Simulation summary

When Al2Zn5Cd2Ni8 (I4/mmm) is calculated with r²SCAN, the calculated density is 8.39 g/cm3, the energy above the convex hull of competing phases is 19 meV/atom, the E_coh is 3.47 eV/atom and the DOS at the Fermi level is 0.42 per eV per atom.
We ran r²SCAN on VHfO4 (C2/m) and found that its calculated density is 6.52 g/cm3, its energy above the convex hull of competing phases is 82 meV/atom and its E_coh is 6.87 eV/atom.
We ran r²SCAN on Ta29AsN50 (Amm2) and found that its calculated density is 9.80 g/cm3, its energy above the convex hull of competing phases is 36 meV/atom and its E_coh is 7.11 eV/atom.
When Sn16HTe16 (I4mm) (nonmagnetic calculation) is calculated with r²SCAN+rVV10, the calculated density is 6.37 g/cm3, the E_coh is 3.20 eV/atom and the DOS at the Fermi level is 0.049 per eV per atom.
When CoIr14Ga15Al (R3m) is calculated with r²SCAN, the calculated density is 14.70 g/cm3, the energy above the convex hull of competing phases is 27 meV/atom, the E_coh is 5.32 eV/atom and the DOS at the Fermi level is 0.19 per eV per atom.
When Be7HgPo6Te2 (C2) is calculated with r²SCAN, the calculated density is 7.08 g/cm3 and the E_coh is 2.97 eV/atom.
We ran r²SCAN on MoMgCa2O6 (R3) and found that its calculated density is 4.24 g/cm3, its energy above the convex hull of competing phases is 23 meV/atom and its E_coh is 5.72 eV/atom.
When B2 NiHf is calculated with r²SCAN, the calculated density is 12.55 g/cm3, the energy above the convex hull of competing phases is 116 meV/atom, the E_coh is 5.93 eV/atom and the DOS at the Fermi level is 0.79 per eV per atom.
We ran r²SCAN+rVV10 on MoHg6Mg8CuTe16 (Cm) and found that its calculated density is 5.64 g/cm3, its energy above the convex hull of competing phases is 89 meV/atom, its E_coh is 2.68 eV/atom and its DOS at the Fermi level is 0.06 per eV per atom.
We ran r²SCAN on Zr9N10 (R-3m) and found that its calculated density is 6.98 g/cm3, its energy above the convex hull of competing phases is 116 meV/atom, its E_coh is 7.00 eV/atom and its DOS at the Fermi level is 0.12 per eV per atom.
When ZnRh2Co (P4/mmm) is calculated with r²SCAN, the calculated density is 10.41 g/cm3, the energy above the convex hull of competing phases is 5 meV/atom, the E_coh is 4.50 eV/atom and the DOS at the Fermi level is 0.44 per eV per atom.
We ran r²SCAN on SnCa8 (I4/mmm) and found that its calculated density is 2.17 g/cm3, its energy above the convex hull of competing phases is 82 meV/atom, its E_coh is 2.39 eV/atom and its DOS at the Fermi level is 0.61 per eV per atom.
When Bi5AgNi4 (Cmcm) is calculated with rev-vdW-DF2, the calculated density is 11.08 g/cm3, the energy above the convex hull of competing phases is 35 meV/atom and the DOS at the Fermi level is 0.61 per eV per atom.
When MnSiTe3 (R-3) is calculated with r²SCAN, the calculated density is 5.23 g/cm3, the energy above the convex hull of competing phases is 5 meV/atom, the E_coh is 3.24 eV/atom and the DOS at the Fermi level is 0.43 per eV per atom.
When TiCd14Te16 (P-421m) is calculated with r²SCAN+rVV10, the calculated density is 5.67 g/cm3, the energy above the convex hull of competing phases is 37 meV/atom and the E_coh is 2.56 eV/atom.
When Al2Zn3Ca (P6/mmm) is calculated with r²SCAN, the calculated density is 4.48 g/cm3, the energy above the convex hull of competing phases is 45 meV/atom, the E_coh is 2.53 eV/atom and the DOS at the Fermi level is 0.24 per eV per atom.
We ran r²SCAN+rVV10 on Ga4SbAsP2 (I-4) and found that its calculated density is 4.95 g/cm3, its energy above the convex hull of competing phases is 32 meV/atom and its E_coh is 3.52 eV/atom.
We ran r²SCAN on ZrTaVIr3Sn2Bi (Cm) and found that its calculated density is 12.28 g/cm3, its energy above the convex hull of competing phases is 52 meV/atom and its E_coh is 5.96 eV/atom.
When Ti8O15 (C2/m) is calculated with r²SCAN, the calculated density is 4.02 g/cm3, the energy above the convex hull of competing phases is 12 meV/atom, the E_coh is 6.77 eV/atom and the DOS at the Fermi level is 0.14 per eV per atom.
When Sn3Ni5Li (P63/mcm) is calculated with r²SCAN, the calculated density is 8.64 g/cm3, the energy above the convex hull of competing phases is 86 meV/atom, the E_coh is 3.99 eV/atom and the DOS at the Fermi level is 0.50 per eV per atom.
When Ba3Sn2O7 (I4/mmm) is calculated with r²SCAN+rVV10, the calculated density is 6.89 g/cm3, the energy above the convex hull of competing phases is -1 meV/atom and the E_coh is 5.44 eV/atom.
When Hg2Ir3Sc4 (I4/mmm) is calculated with r²SCAN, the calculated density is 11.68 g/cm3, the energy above the convex hull of competing phases is 3 meV/atom, the E_coh is 5.13 eV/atom and the DOS at the Fermi level is 0.25 per eV per atom.
When NiAl2O4 (Fd-3m) is calculated with r²SCAN, the calculated density is 4.44 g/cm3, the energy above the convex hull of competing phases is 70 meV/atom and the E_coh is 5.95 eV/atom. In experiments on it, the density is 4.45 g/cm³ (293 K).
When Lu15W8TcO48 (P1) is calculated with r²SCAN, the calculated density is 9.64 g/cm3, the energy above the convex hull of competing phases is 18 meV/atom and the E_coh is 6.94 eV/atom.
When PtNb (P4/mmm) is calculated with r²SCAN, the calculated density is 14.80 g/cm3, the E_coh is 6.77 eV/atom and the DOS at the Fermi level is 0.561 per eV per atom.
When Ba2Y2Sc6In4O3 (I4/mmm) is calculated with r²SCAN, the calculated density is 5.28 g/cm3, the energy above the convex hull of competing phases is 51 meV/atom, the E_coh is 4.66 eV/atom and the DOS at the Fermi level is 0.31 per eV per atom.
We ran r²SCAN on Sn3Cu5PtLi3 (Cmc21) and found that its calculated density is 8.05 g/cm3, its E_coh is 3.58 eV/atom and its DOS at the Fermi level is 0.25 per eV per atom.
We ran r²SCAN+rVV10 on Ge10Se17F6 (C2) and found that its calculated density is 4.24 g/cm3, its energy above the convex hull of competing phases is 41 meV/atom and its E_coh is 3.56 eV/atom.
We ran r²SCAN on Cs2Ni3C14Bi4 (P6/m) and found that its calculated density is 5.27 g/cm3, its energy above the convex hull of competing phases is 91 meV/atom, its E_coh is 5.70 eV/atom and its DOS at the Fermi level is 0.33 per eV per atom.
We ran r²SCAN on VCuLi2S4 (I-42m) and found that its calculated density is 2.76 g/cm3, its energy above the convex hull of competing phases is 53 meV/atom and its E_coh is 3.97 eV/atom.
We ran r²SCAN+rVV10 on Cu3Ti4Li2 (I4/mmm) and found that its calculated density is 4.81 g/cm3, its energy above the convex hull of competing phases is 56 meV/atom, its E_coh is 3.97 eV/atom and its DOS at the Fermi level is 0.45 per eV per atom.
When Sc8C3N (R-3m) is calculated with r²SCAN, the calculated density is 3.30 g/cm3, the energy above the convex hull of competing phases is -1 meV/atom, the E_coh is 5.79 eV/atom and the DOS at the Fermi level is 0.41 per eV per atom.